First-principles data

Calculations on N_{i} in Ta2AlC (tantalum aluminum carbide) (P6_3/mmc) (ground-state configuration, N adjacent to 3 Al and 2 Ta) with r2SCAN yield a N vibrational energy ħω (lowest of three modes, frozen host lattice) of 72 meV, a second-lowest of the three local vibrational mode energies of N (host atoms fixed) of 72 meV and an energy of the highest of the three local vibrational modes of N in a frozen host lattice of 75 meV.